Calculated properties

## CuInSn in R-3m, point defect H<sub>i</sub><sup>0</sup>, 24-atom supercell
DFT-HSE06 results
DOS within ~0.4 eV of E<sub>F</sub>: 0.294 states/eV per atom

## Mg4Cu5Zn in P4/mmm
SevenNet-0 (machine-learned potential) results
mean atomic volume: 15.0 Å3/atom

## Mg<sub>2</sub>ScZn in F-43m, point defect Va<sub>Mg</sub><sup>0</sup> (next to 4 Mg and 4 Zn), vs. pure elements, 32 atoms/cell
DFT-r2SCAN results
remark: doubtful
formation energy: 0.88 eV

## TbAgTe<sub>2</sub> in P-42<sub>1</sub>m, (100)-oriented surface, 3.5 Å slab
DFT (LDA) results
remark: not the ground state
maximum atom-resolved spin moment: 6.098 μB

## BaCo<sub>2</sub>Ga<sub>9</sub> in P6/mmm, point defect H<sub>i</sub><sup>0</sup>, vs. pure elements, 24 atoms/cell
DFT-r2SCAN results
formation energy: 0.36 eV

## La2Y4Sn3O2 in I4/mmm, (101) surface, 13.7 Å film
vdW-DF2 results
vacuum work function: 2.30 eV

## Ti<sub>5</sub>WCo<sub>4</sub> in P4/mmm
EAM (force field) results
remark: without LO-TO splitting
highest phonon wavenumber at q = 0 (without LO–TO splitting): 267 cm^-1

## Zr<sub>5</sub>TiZn<sub>6</sub> in Cmmm, point defect Ti<sub>Zn</sub><sup>0</sup> (next to 1 Ti, 6 Zn and 7 Zr), 36-atom supercell
DFT-r2SCAN results
maximum host-atom displacement Δr<sub>max</sub>: 0.091 angstrom

## SrAg<sub>2</sub>SbAs in P4/nmm, (100)-oriented surface, 9.2 Å slab
DFT-HSE06 results
theoretical band-gap energy: 0.00 eV

## Ta<sub>3</sub>NbCo<sub>2</sub>Si<sub>4</sub> in C2
PET-OMat-S (machine-learned potential) results
incompressibility: 215 GPa

## Sr<sub>4</sub>ZnIn in P4/mmm, (110)-oriented surface, 8.4 Å slab
DFT-PBEsol results
vacuum work function: 2.86 eV

## Mg2CdS2Se in Cmc21, Sb substituting for Mg, 1 in 12
DFT-HSE06 results
lattice constant a: 12.48 angstrom
unit-cell edge length b: 7.168 angstrom
unit-cell edge length c: 6.744 angstrom
avg. dopant–NN distance (4 neighbors): 2.794 angstrom
relative change in mean atomic volume: 1.847 %

## SnBiSe3 in P21/m
TM results
DOS within ~0.2 eV of E<sub>F</sub>: 0.384 states/eV per atom

## AuCuIn in I4/mmm, (001)-oriented surface, 20.4 Å slab
r²SCAN+SOC results
remark: doubtful
DOS within ~0.2 eV of E<sub>F</sub>: 0.331 states/eV per atom

## CdZn<sub>4</sub>S<sub>5</sub> in Imm2, (100)-oriented surface, 3.8 Å slab
HSEsol results
electron affinity χ: 3.12 eV

## LaRh<sub>4</sub>Ge<sub>2</sub> in P4<sub>2</sub>/mnm, point defect Va<sub>La</sub><sup>0</sup>, 28-atom supercell
DFT-PBEsol results
DOS within ~0.4 eV of E<sub>F</sub>: 0.690 states/eV per atom

## CaRuZn in C2/m, point defect Zr<sub>Ca</sub>, 1 of 12 replaced
DFT (LDA) results
remark: doubtful: it includes the strain energy of another functional's geometry
substitutional energy: -0.12 eV

## thortveitite-type In<sub>2</sub>Ge<sub>2</sub>O<sub>7</sub> in C2/m, point defect Pd<sub>Ge</sub>, 1 of 6 replaced
DFT-PBEsol results
lattice constant a: 6.523 angstrom
unit-cell edge length b: 9.105 angstrom
unit-cell edge length c: 4.866 angstrom
avg. dopant–NN distance (4 neighbors): 1.944 angstrom
relative change in mean atomic volume: -0.991 %

## Ti5WGe2Si2 in Cmmm, (100) surface, 5.3 Å film
HSEsol results
vacuum work function: 3.95 eV

## Al2PSb in I-42d, (110) surface, 6.2 Å film
HSE12 results
ionization potential: 5.69 eV

## ZrTi<sub>4</sub> in C2/m, point defect Sc<sub>Ti</sub>, 1 of 24 replaced
DFT-r2SCAN results
DOS within ~0.4 eV of E<sub>F</sub>: 1.454 states/eV per atom

## CoPdNi in C2/m, (001) surface, 10.1 Å film
PET-OMat-S (machine-learned potential) results
surface formation energy: 1.90 J/m2

## CaMnRhP2 in I-4m2, (100) surface, 3.9 Å film
PBEsol+DMFT results
theoretical band-gap energy: 0.00 eV

## MgCdHgS3 in Imm2
MS-PBEl results
hole conductivity effective mass (directional harmonic mean): 0.430 m₀

## Y<sub>6</sub>TaNbO<sub>14</sub> in C2/m, point defect Va<sub>O</sub><sup>0</sup> (site 2 of 5), 44-atom supercell
DFT-HSE06 results
remark: doubtful: the result may have an error that comes from the set-up or the analysis
mean outward NN displacement Δr around the defect: 0.279 angstrom

## MnFe<sub>3</sub>PtNi<sub>3</sub> in P4mm
DFT-PBEsol results
minimum optical phonon frequency ω<sub>min</sub> at the Γ point (imaginary modes negative): 70.66 cm^-1

## TaNbMoMn in P4mm, (110) surface, 11.0 Å film
MS0 results
remark: doubtful: it includes the strain energy of another functional's geometry
surface formation energy: 2.87 J/m2

## GeI<sub>2</sub> in P6<sub>3</sub>mc, 2D sheet, thickness 1 layer
rev-vdW-DF2 results
electron effective mass m*: 0.25 m₀

## Ti2CoZn in P4/mmm, (110) surface, 6.3 Å film
DFT-PBEsol results
vacuum work function: 4.26 eV

## CaPtAl<sub>2</sub> in R3m, (11-20)-oriented surface, 4.3 Å slab
DFT-PBEsol results
vacuum work function: 2.88 eV

## TaNb<sub>2</sub>SiC<sub>4</sub> in P3m1, point defect Ta<sub>Si</sub><sup>0</sup>, 32-atom supercell
DFT-r2SCAN results
mean outward NN displacement Δr around the defect: 0.109 angstrom
maximum host-atom displacement Δr<sub>max</sub>: 0.190 angstrom

## ZrSnPtS<sub>6</sub> in Cm, 2D sheet, thickness 1 layer
r²SCAN+rVV10 results
average nearest-neighbor distance: 2.459 angstrom
vertical height h between the lowest and highest atoms: 3.015 angstrom
lattice constant a: 3.617 angstrom
unit-cell edge length b: 18.29 angstrom